Computed values

Formula; System; Theory; Remark; Core-level In 3d5/2 binding-energy shift (relative to the substrate's own line) [eV]
amorphous InGaZnO4 with 6.9 OH per nm²; "surface In atom (bonded to 4 O, and to Cl of the adsorbate; 1.3 Å below the adsorbate-free surface's top heavy atom) beside intact adsorbed TiCl4, coverage 0.86 per nm²"; PBEsol ΔSCF on r²SCAN+rVV10 geometries; "its lab check passed, but had no case like this; one small patch, and a learned potential made the glass; the surface is metastable, as it has a lower form; a bond of the surface opens"; 0.69